DFT results

RPBE-D3//r2SCAN+rVV10 gives Si2H6 adsorbed on fluorinated monoclinic HfO2(001), with 7.6 bridging F per nm² (coverage 0.95 per nm², intact) (remark: not checked against measurements; one of several forms of this termination; the surface is metastable, as it has a lower form) an Ead (negative values indicate attraction to the surface) of -0.48 eV. rev-vdW-DF2 gives HI adsorbed on I-precovered Ru(0001) with 5.9 I atoms per nm² (slab cell with a surface area of 1.02 nm²) (remark: this method missed its lab check on clean surfaces) an adsorption energy, with more negative values meaning stronger binding of -0.74 eV. HSE06-D3//r2SCAN+rVV10 predicts that SO₂Cl₂ bound to hydroxylated α-Al₂O₃(0001), areal density of bridging OH 15.3/nm² (non-dissociative adsorption, θ = 0.73 nm⁻²) (remark: not checked against measurements) has an Ead (negative values indicate attraction to the surface) of -0.57 eV. vdW-DF2 predicts that Zr(NMe2)4 adsorbed on W(110), with half a layer of O in threefold hollows (2×1) (non-dissociative adsorption, θ = 0.88 nm⁻²) (remark: not checked against measurements; partly dissociated, with a bond stretched by over 18%) has an Ead (negative values indicate attraction to the surface) of -1.85 eV. ωB97M-V//r2SCAN+rVV10 predicts that GaMe3 adsorbed on Si(100)-(2×1), with one NH2 and one H on each dimer, and every NH2 on the same side of the row (non-dissociative adsorption, θ = 0.85 nm⁻²) (remark: not checked against measurements) has an Ead (negative values indicate attraction to the surface) of -1.01 eV. rev-vdW-DF2//r2SCAN+rVV10 predicts that Cr(CO)₆ adsorbed on the amorphous SiO₂ surface carrying 4.1 OH per square nanometre (non-dissociative adsorption, θ = 0.69 nm⁻²) (remark: the same calculation in r2SCAN+rVV10 missed its lab check; one small patch, and a learned potential made the glass; the surface is metastable, as it has a lower form) has an Ead (negative values indicate attraction to the surface) of -0.62 eV. rev-vdW-DF2 gives CO₂ adsorbed on O-precovered Rh(211) with 15.0 O atoms per nm² (slab cell with a surface area of 1.07 nm²) (remark: this method missed its lab check on clean surfaces; the surface itself rearranges; the search may have missed a lower arrangement of the layer) an adsorption energy, with more negative values meaning stronger binding of -0.23 eV. RPA@PBEsol//r2SCAN+rVV10 gives HF adsorbed on bare Mo(110) (coverage 0.89 per nm², intact) (remark: not checked against measurements; at best metastable, as a reacted form is lower in r2SCAN+rVV10) an Ead (negative values indicate attraction to the surface) of -0.12 eV. RPBE-D3//r2SCAN+rVV10 gives HNEt2 adsorbed on a free monolayer of MoS2 (non-dissociative adsorption, θ = 0.72 nm⁻²) (remark: not checked against measurements) an Ead (negative values indicate attraction to the surface) of -0.49 eV. r2SCAN+rVV10 gives atomic H adsorbed on bare tetragonal SrTiO3(001), SrO-ended (coverage 0.83 per nm²) (remark: not checked against measurements; a self-trapped state could be lower; the gap nearly closes, so it's sensitive to the cell and method; the real surface's reconstruction is left out; a bond of the surface opens) an Ead (negative values indicate attraction to the surface) of -2.15 eV and an adsorption energy referenced to half a gas-phase H₂ molecule of 0.18 eV. ωB97M-V//r2SCAN+rVV10 gives octafluorocyclobutane adsorbed on β-Si3N4(0001) with 6.0 NH2 and 6.0 NH per nm² (non-dissociative adsorption, θ = 0.67 nm⁻²) (remark: not checked against measurements) an Ead (negative values indicate attraction to the surface) of -0.40 eV. RPBE-D3//r2SCAN+rVV10 predicts that MgCp2 adsorbed on bare Ge(100), with buckled dimers (p(2×2)) (non-dissociative adsorption, θ = 0.78 nm⁻²) (remark: the same calculation in r2SCAN+rVV10 missed its lab check; partly dissociated, with a bond stretched by over 18%) has an Ead (negative values indicate attraction to the surface) of -1.05 eV.